Q: What does r2SCAN+U+rVV10 give for RbMnCl4 (No. 148)?
A: The volume is 27.0 Å³ per atom.

Q: What does r2SCAN+U give for AgCoF3 (No. 2)?
A: The volume is 13.9 Å³ per atom.